Calculated properties

Formula	Symmetry	Case	Theory	Remark	Result
gas-phase DEA reaction SiF(NCO) + e⁻ → Si(NCO) + F⁻	-	-	CCSD(T)//ωB97X-D3(BJ)	not checked against measurements	thermochemical threshold energy at 0 K 3.01 eV
isolated neutral Li–Mo atom pair	-	lowest electronic state found, positive if the Mo end is positive	scalar-relativistic r2SCAN	-	dipole moment (0.8 Å apart) 2.76 D; dipole moment (0.9 Å apart) 2.62 D; dipole moment (1 Å apart) 2.35 D; dipole moment (1.1 Å apart) 1.22 D; dipole moment (1.2 Å apart) 1.00 D; dipole moment (1.3 Å apart) 0.74 D
tantalum metal	Im-3m, no. 229	self-supporting film (orientation (110), thickness 0.94 nm), 4 atomic layers, 300 K, current along [1-1-1]	PBEsol on rescaled r2SCAN geometries	not checked against measurements	ballistic conductance per width 16.2 G₀/nm; ballistic conductance per cross-sectional area 1.35 ×10¹⁵ S/m²; ratio to the bulk's ballistic conductance per area 0.751; ratio to the bulk's conductivity (at the same constant relaxation time) 0.595
elemental silicon-I	-	zinc–zinc complex (Zn_Si–Zn_Si), charge -1, spin 1/2, about C2h symmetry, nucleus: Si with 4 Si at 2.34 to 2.36 Å, 3.8 Å from the atom with the most spin, mean of 4 alike	HSE06	probably depends on the cell's size	net spin on the atom (in its Voronoi cell) 0.011 electrons; net p spin on the atom (in its PAW sphere) 0.005 electrons
a free-standing (210) film of 5 cation layers cut from antipolar orthorhombic (Pbca) ZrO2	-	indexed on a 10.1 × 5.3 × 5.1 Å cell, bare	r2SCAN+rVV10	not checked against measurements; the k-mesh can miss a band edge	ionisation energy (face with the higher vacuum level) 5.54 eV; ionisation energy (face with the lower vacuum level) 5.43 eV; electron affinity (face with the higher vacuum level) 1.97 eV; electron affinity (face with the lower vacuum level) 1.87 eV; calculated band gap (counting any surface states) 3.56 eV
InGaZnO4 in a low-density amorphous state at 5.53 g/cm³	-	O atom (bonded to 2 In and 2 Zn; to 2 In and 1 Zn without the defect; 3.68 Å from the defect) at interstitial H (charge -1; as a hydroxyl; nearest metals Ga at 2.3 Å, Zn at 2.4 Å, Zn at 2.7 Å, Ga at 2.8 Å and In at 2.9 Å)	HSE06 on r2SCAN geometries	such values missed their lab check; a learned potential made the glass; metals trap two of the electrons, and in HSE06 such forms are almost never as stable as charge +1	quadrupole coupling C_Q of ¹⁷O 1.89 MHz
hydrogen interstitial defect in amorphous In-Ga-Zn oxide of metal composition In:Ga:Zn = 2:2:1	-	168-atom sample no. 4	r2SCAN + transition-state theory	a learned potential made the glass; the activation energy is too high, to judge by measurements	activation energy of the defect's diffusivity (charge +1, 100 to 400 °C) 1.21 eV; log10 of the diffusivity's Arrhenius prefactor in cm²/s (charge +1, 100 to 400 °C) -2.5
H/Ge(100)-(2×1) at one H per dimer atom	-	reaction Ge-H* + SiH3Cl → Ge-SiH3* + HCl, 1.28 nm² cell	r2SCAN+rVV10	-	H-Cl distance at the transition state (a bond that the reaction forms) 2.03 Å; Si-Ge distance at the transition state (a bond that the reaction forms) 2.74 Å; Ge-H distance at the transition state (a bond that the reaction breaks) 1.80 Å; Si-Cl distance at the transition state (a bond that the reaction breaks) 3.08 Å; lower bound on the transition state's imaginary frequency 302 cm-1
gas-phase dissociation SiH(NHMe)⁺ → Si(NHMe)⁺ + H	-	-	ωB97M-V//ωB97X-D3(BJ)	not checked against measurements	dissociation energy at 0 K 1.43 eV
Ru(0001)-(1×1)-H with H in all fcc hollows	-	N atom (in C10H31N5Ta, which has no bond to the surface; bonded to 2 C and Ta; N-C 1.44 to 1.45 Å, N-Ta 2.02 Å) of reacted Ta(NMe2)5 (turned into C10H31N5Ta (with H from the slab, with no bond to the surface)), coverage 0.99 per nm²	r2SCAN ΔSCF on r2SCAN+rVV10 geometries	not checked against measurements; other products may be lower	initial-state part of the N 1s shift (relative to N bonded to 2 C and Ta in gaseous Ta(NMe2)5, the mean over its unlike such atoms, after adding the adsorbate-free surface's work function) 2.82 eV
the reaction CF3C(O)CC(O)O* → CF3C(O)CCO* + O* on Cu(111)	-	-	optB88-vdW//rev-vdW-DF2	the same calculation in rev-vdW-DF2 missed its lab check	activation barrier from the adsorbed reactant 0.51 eV
beta-trisilicon tetranitride	-	osmium dopant on a silicon site (Os_Si), net spin 0 μB at charge -2 and 1 μB at charge -3	DD-r2SCAN	one charge is never the lowest (negative U); the spin is unsure	mass-weighted displacement ΔQ between the charge states (-2/-3) 2.52 amu^½ Å; largest displacement of an atom between the charge states (-2/-3) 0.36 Å
clean gold (111) surface	-	ordered monolayer of the thiol C6HF5S (R-SH → RS* + ½ H2, R = pentafluorophenyl), 3.92 molecules per nm², 2 per cell	rev-vdW-DF2	this kind of calculation missed its lab check; without the metal adatoms that real thiolates bind; such changes were mostly too negative; without the herringbone reconstruction	change in work function on coating 0.32 eV
the aqueous cleavage of the Si-O bond of Si(C2H5)(OH)2-OSiH3 (a cluster model of a low-k film or a silane's monolayer) by OH⁻	-	3 further explicit waters, etchant at 1 mol/L, associative path	PBE0-D3(BJ)/SMD//B3LYP-D4	this method missed its lab check	Gibbs energy of the reactant complex relative to the separated reactants (25 °C) -15.8 kJ/mol; Gibbs energy of the first transition state relative to the separated reactants (Si-O forms, 25 °C) 57.5 kJ/mol; Gibbs energy of the intermediate relative to the separated reactants (adduct, 25 °C) 41.3 kJ/mol; Gibbs energy of the second transition state relative to the separated reactants (Si-O breaks, 25 °C) 46.3 kJ/mol; Gibbs energy of the product complex relative to the separated reactants (25 °C) -11.7 kJ/mol
a-MoO3 with 4.1 OH/nm² (Mo native oxide model)	-	reaction O-H* + HfI4 → O-HfI3* + HI, 1.46 nm² cell	r2SCAN+rVV10	this method missed its lab check on barriers; includes a rearrangement of the surface; one patch of a glass that a learned potential made	activation barrier (from the adsorbed state) 0.84 eV
As on Si sites at the (211) twin boundary in C11b MoSi2	-	one solute atom per 0.85 nm²	PBEsol	not checked against measurements	segregation energy from a substitutional site in bulk MoSi2 (negative if bound) (most stable site) -0.50 eV